Computed values

crystal & symmetry & theory & HSE06+G0W0 offset of the lowest empty d level above the conduction band minimum [eV] \\
\hline
MgV5O10 & P1 & spin-polarised G0W0@HSE06 & 0.00 \\